Calculated properties

At the r2SCAN on HSE06 geometries level, interstitial Ca in diamond cubic Si (Fd-3m) (charge +1, spin 1/2, about C3v symmetry, nucleus: Si with 4 Si at 2.34 to 2.50 Å and 1 Ca at 2.83 Å, 2.83 Å from the atom with the most spin, mean of 3 alike) (remark: probably depends on the cell's size) shows a net spin on the atom (in its Voronoi cell) of 0.045 electrons.